ZrTaCu2Ge4 [P4mm] by r2SCAN meta-GGA -> imaginary part of the dielectric constant due to interband transitions at 0.5 eV 19, imaginary part of the dielectric constant due to interband transitions at 0.75 eV 26, imaginary part of the dielectric constant due to interband transitions at 1 eV 32, imaginary part of the dielectric constant due to interband transitions at 1.25 eV 36, imaginary part of the dielectric constant due to interband transitions at 1.5 eV 36, imaginary part of the dielectric constant due to interband transitions at 2 eV 28
tetragonal Mg₃Au₄Ga [P4/mmm, No. 123] by r2SCAN meta-GGA -> imaginary part of the dielectric constant due to interband transitions at 0.5 eV 33, imaginary part of the dielectric constant due to interband transitions at 0.75 eV 43, imaginary part of the dielectric constant due to interband transitions at 1 eV 45, imaginary part of the dielectric constant due to interband transitions at 1.25 eV 51, imaginary part of the dielectric constant due to interband transitions at 1.5 eV 40, imaginary part of the dielectric constant due to interband transitions at 2 eV 19
monoclinic Mg₈Ni₂In [C2/m, No. 12] by r2SCAN meta-GGA -> imaginary part of the dielectric constant due to interband transitions at 3 eV 7.6, imaginary part of the dielectric constant due to interband transitions at 5 eV 1.9
orthorhombic Ba₄RhO₂ [Cmcm, No. 63] by r²SCAN+rVV10 -> imaginary part of the dielectric constant due to interband transitions at 0.5 eV 2.7, imaginary part of the dielectric constant due to interband transitions at 0.75 eV 5.7, imaginary part of the dielectric constant due to interband transitions at 1 eV 3.6, imaginary part of the dielectric constant due to interband transitions at 1.25 eV 5.6, imaginary part of the dielectric constant due to interband transitions at 1.5 eV 8.4, imaginary part of the dielectric constant due to interband transitions at 2 eV 15
hexagonal ordered ZrZnIn₀.₅Al₀.₅ [P6̄m2, No. 187] by r2SCAN meta-GGA -> imaginary part of the dielectric constant due to interband transitions at 3 eV 15, imaginary part of the dielectric constant due to interband transitions at 5 eV 9.8
orthorhombic ordered Hf₀.₅Zr₀.₅Ge₂ [Amm2, No. 38] by r2SCAN meta-GGA -> imaginary part of the dielectric constant due to interband transitions at 3 eV 21, imaginary part of the dielectric constant due to interband transitions at 5 eV 14
ErZn3 [Pnma] by r2SCAN meta-GGA -> imaginary part of the dielectric constant due to interband transitions at 3 eV 15, imaginary part of the dielectric constant due to interband transitions at 5 eV 7.0
orthorhombic La₂PdCu₅ [Cmcm, No. 63] by r2SCAN meta-GGA -> imaginary part of the dielectric constant due to interband transitions at 3 eV 12, imaginary part of the dielectric constant due to interband transitions at 5 eV 5.8
monoclinic Au₆AlSn [C2/m, No. 12] by r2SCAN meta-GGA -> imaginary part of the dielectric constant due to interband transitions at 0.5 eV 92, imaginary part of the dielectric constant due to interband transitions at 0.75 eV 64, imaginary part of the dielectric constant due to interband transitions at 1 eV 54, imaginary part of the dielectric constant due to interband transitions at 1.25 eV 40, imaginary part of the dielectric constant due to interband transitions at 1.5 eV 29, imaginary part of the dielectric constant due to interband transitions at 2 eV 18
rhombohedral Sc₄Ni₂Pt [R3̄m, No. 166] by r2SCAN meta-GGA -> imaginary part of the dielectric constant due to interband transitions at 3 eV 10, imaginary part of the dielectric constant due to interband transitions at 5 eV 9.7
monoclinic La₆P₃TeS₂ [C2/m, No. 12] by r²SCAN+rVV10 -> imaginary part of the dielectric constant due to interband transitions at 0.5 eV 11, imaginary part of the dielectric constant due to interband transitions at 0.75 eV 4.4, imaginary part of the dielectric constant due to interband transitions at 1 eV 2.0, imaginary part of the dielectric constant due to interband transitions at 1.25 eV 0.97, imaginary part of the dielectric constant due to interband transitions at 1.5 eV 0.60, imaginary part of the dielectric constant due to interband transitions at 2 eV 0.91
cubic LaY₃Co [Pm3̄m, No. 221] by r2SCAN meta-GGA -> imaginary part of the dielectric constant due to interband transitions at 0.5 eV 74, imaginary part of the dielectric constant due to interband transitions at 0.75 eV 38, imaginary part of the dielectric constant due to interband transitions at 1 eV 24, imaginary part of the dielectric constant due to interband transitions at 1.25 eV 18, imaginary part of the dielectric constant due to interband transitions at 1.5 eV 19, imaginary part of the dielectric constant due to interband transitions at 2 eV 19
tetragonal MgPd₁₂Ga₃ [P4/mmm, No. 123] by r2SCAN meta-GGA -> imaginary part of the dielectric constant due to interband transitions at 0.5 eV 68, imaginary part of the dielectric constant due to interband transitions at 0.75 eV 50, imaginary part of the dielectric constant due to interband transitions at 1 eV 34, imaginary part of the dielectric constant due to interband transitions at 1.25 eV 25, imaginary part of the dielectric constant due to interband transitions at 1.5 eV 22, imaginary part of the dielectric constant due to interband transitions at 2 eV 27
Cr3GeC2 [P63/mmc] by r2SCAN meta-GGA -> imaginary part of the dielectric constant due to interband transitions at 3 eV 14, imaginary part of the dielectric constant due to interband transitions at 5 eV 11
cubic LiScPdAl [F4̄3m, No. 216] by r2SCAN meta-GGA -> imaginary part of the dielectric constant due to interband transitions at 0.5 eV 17, imaginary part of the dielectric constant due to interband transitions at 0.75 eV 4.2, imaginary part of the dielectric constant due to interband transitions at 1 eV 2.5, imaginary part of the dielectric constant due to interband transitions at 1.25 eV 2.1, imaginary part of the dielectric constant due to interband transitions at 1.5 eV 5.3, imaginary part of the dielectric constant due to interband transitions at 2 eV 20
tetragonal ScCuIn₂ [I4/mmm, No. 139] by r2SCAN meta-GGA -> imaginary part of the dielectric constant due to interband transitions at 0.5 eV 44, imaginary part of the dielectric constant due to interband transitions at 0.75 eV 38, imaginary part of the dielectric constant due to interband transitions at 1 eV 47, imaginary part of the dielectric constant due to interband transitions at 1.25 eV 42, imaginary part of the dielectric constant due to interband transitions at 1.5 eV 27, imaginary part of the dielectric constant due to interband transitions at 2 eV 25